First-principles data

When SnCa₂SiP₄ (space group No. 82) is calculated with SOGGA11 (remark: doubtful: it relaxed to a cell whose proportions differ from the given one's by over 8%), the reciprocal of the direction-averaged inverse hole effective mass is 0.357 m0.
When K4HF3 (space group Pm-3m) is calculated with MN12-L, the reciprocal of the direction-averaged inverse hole effective mass is 1.656 m0.
When Rb2CaMgSb2 (space group P-4m2) is calculated with PBEsol+D3 (remark: doubtful), the reciprocal of the direction-averaged inverse hole effective mass is 0.826 m0.
When BiCaSe₂Br (space group No. 12) is calculated with GLLB-SC, the reciprocal of the direction-averaged inverse hole effective mass is 1.976 m0.
We ran DFT-HSE06 on palmierite-type Nb₂Ba₃O₈ (remark: doubtful: the result may have an error that comes from the set-up or the analysis) and found that its reciprocal of the direction-averaged inverse hole effective mass is 2.170 m0.
We ran rMGGAC on wolframite-type MoMgO₄ (space group No. 13) (remark: doubtful) and found that its reciprocal of the direction-averaged inverse hole effective mass is 2.973 m0.
We ran r²SCAN+D3(BJ) on C₃H₆N₈O₆ (space group No. 2) (external pressure of 1 GPa) (remark: doubtful: two programs disagree under rVV10) and found that its reciprocal of the direction-averaged inverse hole effective mass is 4.788 m0.
We ran DFT-PBEsol on ZrSrBaS₄ (space group No. 107) and found that its reciprocal of the direction-averaged inverse hole effective mass is 0.816 m0.
We ran TASK on KYS2 (space group R-3m) and found that its reciprocal of the direction-averaged inverse hole effective mass is 0.668 m0.
We ran DFT-HSE06 on C₄H₁₄Cl₂CoN₂O₆ (space group No. 14) and found that its reciprocal of the direction-averaged inverse hole effective mass is 4.483 m0 and its maximum local spin moment is 2.713 Bohr magnetons.
We ran DFT-PBEsol on Sr₂SbI (space group No. 166) and found that its reciprocal of the direction-averaged inverse hole effective mass is 0.461 m0, its Voigt–Reuss–Hill shear modulus is 14.42 GPa, its Hill Young's modulus EH is 36.14 GPa, its elastic stiffness c11 is 48.25 GPa and its elastic stiffness c12 is 15.61 GPa.
We ran DFT-PBEsol on CaB₂S₄ (space group No. 87) and found that its reciprocal of the direction-averaged inverse hole effective mass is 0.953 m0.
When MgC₂ (space group No. 136) ((100) plane strained biaxially by +3%) is calculated with DFT-r2SCAN (remark: doubtful), the reciprocal of the direction-averaged inverse hole effective mass is 1.442 m0.
We ran AM05 on delafossite GaCuO₂ (space group No. 166) (remark: doubtful) and found that its reciprocal of the direction-averaged inverse hole effective mass is 1.066 m0.
When As₂SSe₂ (space group No. 166) (-1.2% axial strain in the [112̄0] direction) is calculated with vdW-DF-C09, the reciprocal of the direction-averaged inverse hole effective mass is 0.353 m0.
We ran DFT-PBEsol on TaK₃SeTe₃ (space group No. 160) and found that its reciprocal of the direction-averaged inverse hole effective mass is 0.643 m0.
We ran DFT-r2SCAN on VNbAl₂O₈ (space group No. 51) ((001)-plane biaxial strain: +2.4%, cell clamped out of plane) and found that its reciprocal of the direction-averaged inverse hole effective mass is 1.603 m0.
We ran optPBE-vdW on Zn₄CoY (space group No. 216) (external pressure of 5 GPa) (remark: doubtful: the gap is so narrow that the bands may be inverted) and found that its reciprocal of the direction-averaged inverse hole effective mass is 0.166 m0.
When Mo₂TiS₈ (space group No. 164) is calculated with DFT (LDA) (remark: doubtful: the gap is so narrow that the bands may be inverted), the reciprocal of the direction-averaged inverse hole effective mass is 0.631 m0.
We ran r²SCAN+D3(BJ) on C4Br4S3 (space group P-1) (on the lattice of C4Cl4S3) (remark: doubtful) and found that its reciprocal of the direction-averaged inverse hole effective mass is 2.622 m0.
We ran SCAN on Al₃Ga₃Sb₂PAs₃ (space group No. 8) (-3% axial strain in the [100] direction) and found that its reciprocal of the direction-averaged inverse hole effective mass is 0.167 m0.
We ran SCAN on PtSnS₄ (space group No. 74) (cell parameters taken from SnPtSe₄) and found that its reciprocal of the direction-averaged inverse hole effective mass is 0.886 m0.
We ran DFT (LDA) on C₂H₄N₂S₂ (space group No. 14) (remark: doubtful) and found that its reciprocal of the direction-averaged inverse hole effective mass is 1.606 m0.
When ScAl3P4S12Se4 (space group P1) is calculated with DFT-PBEsol, the reciprocal of the direction-averaged inverse hole effective mass is 1.573 m0 and the optical transition energy (median) is 5.263 eV.